DFT results

crystal  space group  theory  remark  formation energy [eV/atom]
Cu3CdNiSe4  P-43m, cubic  SevenNet-0 (machine-learned potential)  -  -0.17
Na3NbS4  P-43m, cubic  DFT (LDA)  doubtful: it includes the strain energy of another functional's geometry  -1.07
Sn4P3 (tetratin triphosphide)  R-3m, rhombohedral  DFT (LDA)  -  -0.02
Sn2SeH2  C2/m, monoclinic  rev-vdW-DF2  -  0.01
Cd4SSe2Te  Pmm2  PW91  -  -0.58
In3BAl2N6  Cm  PET-OMAD-S (machine-learned potential)  -  -0.49
Ta3CrVC5  R3m, rhombohedral  PET-OMat-S (machine-learned potential)  -  -0.41
W2SSe3  P3m1, trigonal  rev-vdW-DF2  -  -0.64
ZrPtNiSi2  I-4m2, tetragonal  revPBE  doubtful: it includes the strain energy of another functional's geometry  -0.81
AlVO2Se2  Cmmm  PW91  doubtful: it includes the strain energy of another functional's geometry  -1.33
ZrTiSi2  P21/m  RPBE  doubtful: it includes the strain energy of another functional's geometry  -0.78
Mg3CoF8  Cmmm, orthorhombic  DFT (PBEsol)  -  -3.08
Ba3PbF8  Pm-3m  PBEsol+D3  -  -3.82
PbGeSSe  P4/mmm  DFT (PBE)  -  -0.28
Nb3Hf2C2N3  Imm2, orthorhombic  DFT (PBE)  -  -1.10
Ba2LaAg5S6  C2/m, monoclinic  MS2  doubtful: it includes the strain energy of another functional's geometry  -1.09